Mg6AgGa (Fmmm)
functional: LDA
calculated band gap: 0.0 eV